Simulation summary

compound & space group & functional & remark & magnetic moment per atom [μB/atom] \\
\hline
Au2UTe6 & Cmcm & r²SCAN+rVV10 & - & 0.00 \\
CoRu$_2$S$_6$ & P$\bar{3}$ & r²SCAN+rVV10 & the magnetic order is undecided & 0.11 \\
NaCaSb & F$\bar{4}$3m & r²SCANh & - & 0.00 \\
Ni$_2$FeF$_7$ & P2$_1$2$_1$2 & r²SCAN+U & - & 0.00 \\
BaCu$_3$SbO$_5$ & P2/c & r2SCAN & - & 0.00 \\
Ti$_6$IrCu & P4mm & r2SCAN & the magnetic order is undecided & 0.00 \\
YAuRu$_2$O$_6$ & Cm & r2SCAN & - & 0.09 \\
Co$_2$Be & I4/mcm & PBEsol & - & 0.83 \\
Ti$_4$Mn$_6$AlGe & P$\bar{3}$m1 & PBEsol & - & 0.00 \\
ScAl$_3$O$_6$ & Pbca & r2SCAN & - & 0.00 \\
Ca$_3$Hf$_2$Ge & Pm & r2SCAN & the magnetic order is undecided & 0.06 \\
Sc$_2$ZrO$_4$F$_2$ & Pbca & r²SCAN+rVV10 & - & 0.00 \\
NiAuB & Pmmm & r2SCAN & - & 0.00 \\
YNb$_2$Al$_4$ & I4/mmm & r2SCAN & - & 0.00 \\
Ga$_2$IrO$_6$ & P2$_1$2$_1$2 & r2SCAN & - & 0.00 \\
Fe$_7$Al & R$\bar{3}$m & r2SCAN & - & 2.26 \\
Ti5NiN & Pnma & r2SCAN & - & 0.00 \\
NaCuO$_2$ & Fd$\bar{3}$m & r²SCAN+U & - & 0.50 \\
Magnéli phase V$_7$O$_{13}$ & - & r2SCAN & - & 0.45 \\
BaSr2Be6As6 & P-31m & r2SCAN & - & 0.00 \\
Cu$_2$Mg$_2$O$_3$ & Pm & r2SCAN & - & 0.00 \\
Mn$_2$GaC & P6$_3$/mmc & r2SCAN & - & 0.00 \\
Na$_4$Cu$_2$NiF$_{10}$ & P$\bar{1}$ & r2SCAN & - & 0.00 \\
MgZrSe$_3$ & R$\bar{3}$ & r²SCAN+rVV10 & - & 0.00 \\